First-principles data

Calculations on Cu on Zn's site next to a vacancy of Zn in wurtzite ZnO in P63mc (charge 0, spin 3/2, about C1 symmetry, nucleus: Zn with 4 O at 1.94 to 2.01 Å, 4.57 Å from the atom with the most spin) with HSE06 (remark: sensitive to the k-mesh) yield a zinc-67 nuclear quadrupole coupling constant (NQCC) of 17.1 MHz, an asymmetry parameter of the electric-field-gradient (EFG) tensor of 0.39, a Voronoi spin population of the atom of 0.005 electrons, a l = 0 projected spin population in the atom's PAW sphere of -0.005 electrons, an atomic p spin population ρp (PAW sphere) of -0.006 electrons and a d contribution to the site's PAW-sphere spin magnetisation of 0.016 electrons.